According to optB88-vdW//r²SCAN+rVV10, the reaction Mo(cht)(CO)3 → C10H7MoO3* + H* (by C-H scission, on the surface's metal atoms; Mo(cht)(CO)3 = tricarbonyl(cycloheptatriene)molybdenum) at a full inhibitor layer of ethanol (bound by EtOH → C2H5O* + ½ H2; 6.7 per nm²) on clean TiN (100) facet (A = 1.78 nm² per cell) (remark: not checked against measurements; from a constrained structure, not a true saddle; its electronic state is in doubt; other bonds change too) has an activation barrier relative to the adsorbed state of 3.40 eV.
At the RPBE//r²SCAN+rVV10 level, the reaction Ru(EtCp)2 → Ru(EtCp)* + EtCp* (Ru(EtCp)2 = bis(ethylcyclopentadienyl)ruthenium) on Co(0001) surface with a full monolayer of hydrogen adsorbed at fcc sites (A = 0.84 nm² per cell) (remark: r2SCAN+rVV10 missed its lab check on barriers; a higher saddle may lie on the way; an unconfirmed saddle; crowded by its periodic images) shows an activation barrier relative to the adsorbed state of 3.08 eV.